| Crystal | Case | Theory | Remark | Adsorption energy, defined as E(adsorbate/surface) − E(surface) − E(free adsorbate) [eV] |
|---|---|---|---|---|
| B2H6 adsorbed on α-cristobalite SiO2(101) with 2.4 –OSi(CH3)3 and 2.4 –OH per nm² | intact molecule, surface coverage 0.61 nm^-2 | rev-vdW-DF2//r²SCAN+rVV10 | not checked against measurements; one of several forms of this termination | -0.30 |